Simulation summary

sX-LDA run on Cd5S2Se3 [C2], (100) surface, 18.9 Å film finished: calculated bandgap = 1.1 eV
DFT (PBEsol) run on Ti₃TaAl₂N₂ (titanium tantalum aluminum nitride) [P3m1, trigonal], neutral Ta on the Ti site (site 2 of 3), 32-atom cell, from the pure elements finished: defect formation enthalpy ΔHf = 0.8 eV
DFT-LDA run on intermetallic Zr₆MnSn₂ [P-62m, hexagonal], neutral Mn on the Sn site, 27-atom cell finished: average DOS within approximately ±0.4 eV of the Fermi level = 1.171 states/eV per atom, spin polarisation of the electronic states near the Fermi level = 1.02 %, total spin magnetic moment of the cell = 3.112 μ_B, highest spin moment of any atom = 3.060 μ_B
r2SCAN meta-GGA run on CoCuAl2 [Cmme] finished: lattice parameter a = 4.971 Å, b = 7.830 Å, c = 4.991 Å, crystallographic density Dx = 6.033 g/cm^3, average nearest-neighbor distance = 2.480 Å, average distance from Cu to its 8 nearest neighbors = 2.489 Å
HSE12 run on MgV2Cl6 [C2/m], sheet, 1 layer (remark: not the ground state) finished: electron affinity (EA) = 2.0 eV
DFT (PBEsol) run on ZrTiSnS₆ (zirconium titanium tin sulfide), neutral Sn vacancy defect in a sheet, 36-atom cell finished: calculated maximum gap around the Fermi energy = 0.548 eV, calculated E_LUMO − E_HOMO = 0.548 eV
DFT-LDA run on FNaO₄SZn [C2/c, monoclinic], N substitutional on O (site 2 of 2), 1 in 16 finished: total spin magnetic moment of the cell = 1 μ_B, highest spin moment of any atom = 0.795 μ_B
DFT-LDA run on HfMo₂O₈ (hafnium molybdenum oxide) [P-3m1, trigonal], atomically thin sheet, 1 layer (remark: doubtful) finished: reciprocal of the direction-averaged inverse hole effective mass = 5.545 m0
HSE12s run on CdHgTe2 [Pnma], (001) surface, 18.0 Å film finished: electron affinity (EA) = 3.8 eV
HSE06 hybrid DFT run on TaNb₂O₆ (tantalum niobium oxide) [P4₂/mnm, tetragonal], (001)-oriented surface, 13.1 Å film finished: work function Φ = 3.1 eV
MS-PBEl run on intermetallic IrCo₂Al [P4/mmm, tetragonal], (110)-oriented surface, 9.2 Å film finished: work function Φ = 4.6 eV
HSE06 hybrid DFT run on RbKCu2H4 [F-43m] (remark: doubtful: the cell's symmetry or starting geometry may have kept it from a lower structure) finished: average nearest-neighbor distance = 2.067 Å, lattice parameter a = 7.774 Å, average distance from K to its 4 nearest neighbors = 3.223 Å, average distance from Rb to its 4 nearest neighbors = 3.223 Å
rev-vdW-DF2 run on NbSe₂ (niobium selenide) [P6₃/mmc, hexagonal] finished: average DOS within approximately ±0.4 eV of the Fermi level = 0.626 states/eV per atom
DFT (PBEsol) run on intermetallic Be₁₂Mo [I4/mmm, tetragonal], neutral Be vacancy defect (14-fold site), 52-atom cell, Mo-rich finished: defect formation enthalpy ΔHf = 1.3 eV
HSE06 hybrid DFT run on AlPdPt₂Ti₃Zn₂ [Amm2, orthorhombic], (010)-oriented surface, 12.8 Å film finished: average DOS within approximately ±0.2 eV of the Fermi level = 0.565 states/eV per atom
r2SCAN+SOC run on Sr₂BiF₂ (strontium bismuth fluoride) [I4/mmm, tetragonal], (101)-oriented surface, 11.6 Å film finished: calculated bandgap = 0.0 eV